Compound; Space group; Case; Theory; Remark; Computed band gap [eV]
Sn2Mo; P6222; -; HSE06 hybrid DFT; doubtful: the step to a band edge, which was taken from another method's bands, may not hold here; 0.78
WMo; Imma; (001) surface, 4.5 Å film; DFT (PBE); -; 0.00